crystal; space group; case; lab value; method; result
CaPb₂Hf₃O₉; Cmmm; -; -; MACE-MPA-0 (machine-learned potential); V/N 14.2 A^3/atom
CsAgAu₂Se₂; C2/m; +0.8% biaxial strain in the (001) plane; -; DFT-r2SCAN; electron effective mass 0.37 mₑ
A15 niobium-tin; Pm3̄n; +2% biaxial strain in the (001) plane; unstrained Nb3Sn (Cr3Si type, Pm-3n): density = 8.95 g/cm³; DFT-r2SCAN; "volumetric mass density 8.673 g/cm3; ⟨dNN⟩ 2.694 angstrom; shortest bond length from Nb to its first coordination sphere 2.601 angstrom; longest center-to-vertex distance in the Nb coordination polyhedron 3.311 angstrom; relative change in the (001) interplanar spacing -1.890 %"
CoGaO₃; P6₃/mmc; -; -; RPA@r²SCAN; formation energy -1.53 eV/atom
Mg₆SSeTe₄; P3m1; -; -; SCAN0; theoretical direct band gap 3.634 eV
VNbCN; C2/m; -; -; DFT (LDA); density of states within about 0.2 eV of the Fermi energy 0.393 states/eV per atom
InAl5As5Sb; Cm; -; -; DD-r²SCANH; theoretical band-gap energy 1.77 eV
C4H10F4SnS2; P21/c; -; -; r²SCAN+D3(BJ); electron effective mass 2.66 mₑ